Crystal  Case  Method  Remark  Segregation energy from the fifth to the third atomic layer (negative if favorable) [eV]
clean GaAs(111)B-2×2  neutral Se atom on As's site, 1.66 nm² cell  RPBE//r2SCAN+rVV10  r2SCAN+rVV10 missed its lab check; includes a rearrangement of the surface; its electronic state is in doubt  0.00
clean InN(0001)-2×2 with In adatoms  neutral B atom on In's site, 1.30 nm² cell  r2SCAN+rVV10  this method missed its lab check; its electronic state is in doubt  -0.24